First-principles data

crystal & case & method & remark & result \\
\hline
a-HfO$_{2}$ with an areal OH density of 6.7 nm⁻² & recoil ejection of H from the surface, one trajectory with 6.176 eV imparted along the outward normal to the topmost atom, H, held to the surface by 1 H-O bond, 1.19 nm² surface cell at 0 K & r²SCAN molecular dynamics & a learned potential made the glass & ΔPE at 1.64 fs 1.68 eV; ΔPE at 3.75 fs 3.81 eV; ΔPE at 7.9 fs 4.91 eV; ΔPE at 17.21 fs 5.25 eV \\
clean Si$_{0.5}$Ge$_{0.5}$(100) with the p(2×2) buckled-dimer reconstruction & one impact of a neutral 35 eV Ar atom, normal impact, 0.1 Å off the highest Si site, straight-line path 0.10 Å from an Si 0.9 Å beneath the top and 1.97 Å from an Ge 3.1 Å beneath the top, slab temperature 0 K, depth zero at the host's top atom, positive beneath and negative above it & r²SCAN molecular dynamics & one trajectory, not a mean & ΔPE at 38.6 fs 11.09 eV; ΔPE at 62.6 fs 11.68 eV; ΔPE at 111.4 fs 21.65 eV; ΔPE at 156.4 fs 24.07 eV; ΔPE at 204.4 fs 21.34 eV; ΔPE at 246.4 fs 19.84 eV \\
initially bare TiN(100), with N replaced by O at 2.8 per nm² & recoil ejection of TiO from the surface, single trajectory, E$_{recoil}$ = 11.07 eV, TiO with its bridging ligands kicked collectively along the outward normal, 3 Ti–N + 1 Ti–O + 4 O–Ti bonds to the surface, Ti depth 0.22 Å below the top atom, cell area 0.71 nm², 0 K & r²SCAN molecular dynamics & - & ΔPE at 9.24 fs 1.26 eV; ΔPE at 19.42 fs 2.96 eV; ΔPE at 30.68 fs 4.74 eV; ΔPE at 43.76 fs 5.97 eV; ΔPE at 59.07 fs 7.27 eV; ΔPE at 78.57 fs 8.36 eV \\
initially clean Mo(110) with 10.7 Cl atoms added per nm² & recoil ejection of Cl from the surface, one trajectory with 3.488 eV imparted along the outward normal to the topmost atom, Cl, held to the surface by 1 Cl-Mo bond, 0.84 nm² surface cell at 0 K & r²SCAN molecular dynamics & - & ΔPE at 13.78 fs 0.67 eV; ΔPE at 25.92 fs 1.31 eV; ΔPE at 43 fs 1.91 eV; ΔPE at 63.5 fs 2.30 eV; ΔPE at 83.49 fs 2.50 eV; ΔPE at 110.01 fs 2.61 eV \\
α-quartz SiO$_{2}$(0001), 9.7 geminal silanols/nm², after OH → F exchange of 6.3 per nm² & one impact of a neutral 25 eV Ar atom, incident along the normal, aimed at a point 0.1 Å from the highest Si atom, on a line that passes 1.10 Å from F 0.1 Å above the top and 1.50 Å from O 0.4 Å below the top, slab at 0 K, depths below the host's highest atom, negative above it & r²SCAN molecular dynamics & the total energy wasn't well conserved; one trajectory, not a mean & ΔPE at 1.2 fs -0.02 eV; ΔPE at 7.1 fs 0.12 eV; ΔPE at 13 fs 1.46 eV; ΔPE at 20.4 fs 7.07 eV; ΔPE at 30.4 fs 8.91 eV; ΔPE at 54.1 fs 14.11 eV \\
rearranged form of amorphous InGaZnO4 with OH, then modified (added HF: 3.4 per nm²) & recoil ejection of ZnF from the surface, kick along the outward normal to the group ZnF as a whole with ligands that it shared with its neighbours, which has 3 Zn-O and 1 F-Zn bonds to the surface and whose Zn lies 1.29 Å below the highest atom, 1.16 nm² cell at 0 K, one trajectory after a recoil of 8.927 eV & r²SCAN molecular dynamics & may be off, as the trajectory didn't conserve energy well; a learned potential made the glass & ΔPE at 119.8 fs 5.40 eV; ΔPE at 154.3 fs 6.09 eV; ΔPE at 203.78 fs 5.75 eV \\
hydrogen-terminated silicon (110) surface (one H per topmost atom) after uptake of 2.4 HCl per square nanometer & recoil ejection of H from the surface, one trajectory with 4.033 eV imparted along the outward normal to the topmost atom, H, held to the surface by 1 H-Si bond, 1.25 nm² surface cell at 0 K & r²SCAN molecular dynamics & - & ΔPE at 2.03 fs 1.03 eV; ΔPE at 4.58 fs 2.46 eV; ΔPE at 8.29 fs 3.23 eV; ΔPE at 13.4 fs 3.53 eV \\
rearranged form of bare β-Si3N4(0001) & one impact of a neutral 25 eV He atom, incident along the normal, on a line that passes 1.78 Å from N 0.8 Å below the top and 0.46 Å from Si 1.9 Å below the top, slab at 0 K, depths below the host's highest atom, negative above it & r²SCAN molecular dynamics & the pseudopotentials make the closest collision's repulsion too low; one trajectory, not a mean & ΔPE at 11.3 fs 9.27 eV; ΔPE at 13.9 fs 5.63 eV; ΔPE at 21 fs 7.62 eV; ΔPE at 28.6 fs 5.91 eV; ΔPE at 35.6 fs 5.32 eV; ΔPE at 42.5 fs 4.74 eV \\
initially bare Al(110), then modified (added O: 2.2 per nm²) & recoil ejection of AlO from the surface, kick along the outward normal to the group AlO as a whole with ligands that it shared with its neighbours, which has 6 Al-Al, 1 Al-O and 2 O-Al bonds to the surface and whose Al lies 1.29 Å below the highest atom, 0.90 nm² cell at 0 K, one trajectory after a recoil of 8.59 eV & r²SCAN molecular dynamics & - & ΔPE at 8.66 fs 1.05 eV; ΔPE at 17.92 fs 1.58 eV; ΔPE at 29.14 fs 2.80 eV; ΔPE at 40.02 fs 3.61 eV; ΔPE at 53.2 fs 4.69 eV; ΔPE at 69.17 fs 4.77 eV \\
a-Al$_{2}$O$_{3}$ with F (reconstructed) & one impact of a neutral 15 eV Ar atom, θ$_{i}$ = 0°, aim point 0.1 Å off the centre of the largest gap between the top atoms, impact parameters 0.39 Å to Al (1.4 Å below the top) and 1.55 Å to O (0.9 Å below the top), T = 0 K, depth zero at the host's topmost atom and positive inward & r²SCAN molecular dynamics & one trajectory, not a mean; a learned potential made the glass & ΔPE at 1.3 fs -0.03 eV; ΔPE at 8.9 fs -0.02 eV; ΔPE at 16.6 fs 0.38 eV; ΔPE at 24.5 fs 3.08 eV; ΔPE at 32.4 fs 9.17 eV; ΔPE at 44.8 fs 6.38 eV \\